Computed values

Compound & Method & Remark & Structural energy difference relative to the P212121 form [meV per atom] \\
\hline
rutile tellurium dioxide & SCAN & doubtful: it includes the strain energy of another functional's geometry & 271.6 \\